formula; symmetry; functional; calculated direct gap Eg,dir [eV]
orthorhombic ordered YSc0.5Ga0.5N2; Cmmm; DFT (PBEsol); 0.515